First-principles data

| Crystal | Case | Functional | Result |
|---|---|---|---|
| complex of YCl2 with SiCl4 produced in the gas-phase abstraction reaction between YCl3 and SiCl3 | total electron spin 1/2 | ωB97X-D3(BJ) | entropy change from the isolated reactants at 298 K and 1 bar -165.3 J/(mol K); Y-Cl distance (shortest additional bond between the two reactants) 2.56 Å; Y-Cl Mayer bond order (shortest additional bond between the two reactants) 0.66; Y-Cl distance (longest additional bond between the two reactants) 2.83 Å; Hirshfeld fragment charge (first reactant) -0.11 e; α minus β electron population on the first reactant's atoms 0.18 |
| product complex of the gas-phase protolysis Ta((CH3)3CN)(N(CH3)2)3 + N2H4 → Ta((CH3)3CN)(N(CH3)2)2(NH2NH) + HN(CH3)2 | calculated as a singlet | ωB97X-D3(BJ) | entropy change from the isolated reactants at 298 K and 1 bar -186.4 J/(mol K); Hirshfeld fragment charge (first reactant) -0.05 e |
| post-reaction complex for the gas-phase ligand metathesis TiH2F2 + SiH4 → TiH3F + SiH3F | calculated as a singlet | ωB97X-D3(BJ) | entropy change from the isolated reactants at 298 K and 1 bar -131.9 J/(mol K); Ti–Si bond length (additional bond between the reactants) 2.48 Å; Mayer bond order of the additional Ti–Si bond between the two reactants 0.58; length of the shorter additional bond between the reactants (Ti-H) 1.97 Å; Ti-H Mayer bond index for the shorter of the additional bonds between the reactant fragments 0.27; titanium–hydrogen interatomic distance (longer additional reactant–reactant bond) 2.02 Å |
| the reactant complex of the gas-phase protolysis In(NH2)2F + NH3 → In(NH2)3 + HF | singlet | ωB97X-D3(BJ) | entropy change from the isolated reactants at 298 K and 1 bar -133.6 J/(mol K); Hirshfeld fragment charge (first reactant) -0.26 e |
| reactant complex of the gas-phase ligand exchange TiCpCl3 + AlH3 → TiHCl3 + AlH2Cp | calculated as a singlet | ωB97X-D3(BJ) | entropy change from the isolated reactants at 298 K and 1 bar -170.2 J/(mol K); Ti–Al bond length (additional bond between the reactants) 3.00 Å; Mayer bond order of the additional Ti–Al bond between the two reactants 0.25; Cl–Al bond length (additional bond between the reactants) 2.22 Å; Mayer bond order of the additional Cl–Al bond between the two reactants 0.72; Hirshfeld fragment charge (first reactant) 0.08 e |
| post-reaction adduct of the vapor-phase protonolysis V(N(CH3)2)4 + HCOOH → V(N(CH3)2)3(HCOO) + HN(CH3)2 | total electron spin 1/2 | ωB97X-D3(BJ) | entropy change from the isolated reactants at 298 K and 1 bar -195.9 J/(mol K); Hirshfeld fragment charge (first reactant) 0.16 e; α minus β electron population on the first reactant's atoms 0.98 |
| pre-reaction complex of the gas-phase ligand exchange Ru(CH3)F4 + Al(CH3)3 → Ru(CH3)2F3 + Al(CH3)2F | quartet electronic state | ωB97X-D3(BJ) | entropy change from the isolated reactants at 298 K and 1 bar -152.3 J/(mol K); Hirshfeld fragment charge (first reactant) -0.41 e; α minus β electron population on the first reactant's atoms 2.01 |
| reactant-complex minimum on the gas-phase potential energy surface for the protolysis Al(CH3)2Cl + (CH3)3CNH2 → Al((CH3)3CNH)(CH3)Cl + CH4 | calculated as a singlet | ωB97X-D3(BJ) | entropy change from the isolated reactants at 298 K and 1 bar -184.1 J/(mol K); Hirshfeld fragment charge (first reactant) -0.35 e |